First-principles data

Au3Ti4W (P4/mmm, #123) was studied in r²SCAN, where its total magnetic moment per atom equals 0.35 Bohr magnetons per atom.
Within r2SCAN+U, Cu3LaO12Rh4 (Im-3, #204) is found to have a total magnetic moment per atom of 0.30 Bohr magnetons per atom.
Within r2SCAN+rVV10, FeNbMo2Se8 (Pmm2) is found to have a total magnetic moment per atom of 0.08 Bohr magnetons per atom.
Within r2SCAN+U, Cr2FeMn3O24P6 (P1, #1) is found to have a total magnetic moment per atom of 0.00 Bohr magnetons per atom.
As2Mn (Pnnm, #58) was studied in r²SCAN, where its total magnetic moment per atom equals 0.00 Bohr magnetons per atom.
Ga3RhY2 (P63/mmc, #194) was studied in r²SCAN, where its total magnetic moment per atom equals 0.06 Bohr magnetons per atom.
Within r²SCAN, EuYSi2O7 (C2) is found to have a total magnetic moment per atom of 0.55 Bohr magnetons per atom.
Within r²SCAN, BaCrN4Y2 (Cmcm, #63) is found to have a total magnetic moment per atom of 0.00 Bohr magnetons per atom.
Within r2SCAN+rVV10, MnNiSe2 (P-4m2, #115) is found to have a total magnetic moment per atom of 0.75 Bohr magnetons per atom.
Within r²SCAN, Co2NRuZn (P4/mmm, #123) is found to have a total magnetic moment per atom of 0.00 Bohr magnetons per atom.
Br6CeV (C2/m, #12) was studied in r2SCAN+U+rVV10, where its total magnetic moment per atom equals 0.38 Bohr magnetons per atom.
Within r2SCAN+U, Br6CoCu4F (Cm, #8) is found to have a total magnetic moment per atom of 0.17 Bohr magnetons per atom.
Bi3Eu2Na3Sr (Amm2, #38) was studied in r2SCAN+rVV10, where its total magnetic moment per atom equals 0.00 Bohr magnetons per atom.
Within r2SCAN+U, Cr3NaO8 (C2/m, #12) is found to have a total magnetic moment per atom of 0.00 Bohr magnetons per atom.
Cl2K5O4Tc (Amm2, #38) was studied in r²SCAN, where its total magnetic moment per atom equals 0.00 Bohr magnetons per atom.
Cs2I6KPu (Fm-3m, #225) was studied in r2SCAN+rVV10, where its total magnetic moment per atom equals 0.00 Bohr magnetons per atom.
Within r²SCAN, AcO6Rh2 (P-31m, #162) is found to have a total magnetic moment per atom of 0.00 Bohr magnetons per atom.
Within r2SCAN+U, F11OV4 (P-1, #2) is found to have a total magnetic moment per atom of 0.44 Bohr magnetons per atom.
Sn2Ti5 (C2/m, #12) was studied in r²SCAN, where its total magnetic moment per atom equals 0.00 Bohr magnetons per atom.
C12H20CoN10O6 (P-1, #2) was studied in r2SCAN+rVV10, where its total magnetic moment per atom equals 0.06 Bohr magnetons per atom.
Within r2SCAN+rVV10, CCaFe (P4/nmm, #129) is found to have a total magnetic moment per atom of 0.00 Bohr magnetons per atom.
Within r²SCAN, Sc4MgAgIn2 (R-3m) is found to have a total magnetic moment per atom of 0.03 Bohr magnetons per atom.
Br2Te2Tl2U (P-1, #2) was studied in r2SCAN+rVV10, where its total magnetic moment per atom equals 0.00 Bohr magnetons per atom.
INiO6Ra (P312, #149) was studied in r²SCAN, where its total magnetic moment per atom equals 0.11 Bohr magnetons per atom.